r2SCAN+rVV10 predicts that regular Si–Si bond near the Si(001)/SiO<sub>2</sub> interface (0.2 Å into the amorphous SiO2 from interface 2, total charge 0, reaction: Si-Si + H2 → Si-H + H-Si) (remark: one path at one site in one model; not checked against measurements) has a ΔE<sub>IS</sub> vs. neutral site + H<sub>2</sub>(g) of 0.25 eV and a final-state energy, E<sub>FS</sub>, with the bare neutral site and H<sub>2</sub> in the gas phase as the energy zero of 0.51 eV. r2SCAN gives vacant O site near the boundary between non-crystalline HfO<sub>2</sub> and non-crystalline In<sub>3</sub>GaZn<sub>2</sub>O<sub>8</sub> (0.5 Å into the amorphous In3GaZn2O8 from interface 1, total charge 0, reaction: the O vacancy + H2 → 2 H on its cations) (remark: one path at one site in one model; not checked against measurements) a ΔE<sub>IS</sub> vs. neutral site + H<sub>2</sub>(g) of 0.33 eV, a relative energy of the transition state (zero: separated neutral site and H<sub>2</sub> gas molecule) of 1.34 eV and a final-state energy, E<sub>FS</sub>, with the bare neutral site and H<sub>2</sub> in the gas phase as the energy zero of 0.38 eV. r2SCAN predicts that vacant O site near the boundary between non-crystalline HfO<sub>2</sub> and non-crystalline InGa<sub>3</sub>Zn<sub>2</sub>O<sub>8</sub> (1.0 Å into the amorphous HfO2 from interface 1, total charge 0, reaction: the O vacancy + H2 → 2 H on its cations) (remark: one path at one site in one model; the H2 is bound to the site; the reactants have a lower arrangement; not checked against measurements) has a ΔE<sub>IS</sub> vs. neutral site + H<sub>2</sub>(g) of 0.01 eV. HSE06 gives an O vacancy near the interface of amorphous Al2O3 on β-Ga2O3(-201) (0.7 Å into the amorphous Al2O3 from interface 2, total charge 0, reaction: the O vacancy + H2 → 2 H on its cations) (remark: one path at one site in one model; not checked against measurements) a ΔE<sub>IS</sub> vs. neutral site + H<sub>2</sub>(g) of 1.68 eV, a relative energy of the transition state (zero: separated neutral site and H<sub>2</sub> gas molecule) of 1.98 eV and a final-state energy, E<sub>FS</sub>, with the bare neutral site and H<sub>2</sub> in the gas phase as the energy zero of 0.10 eV.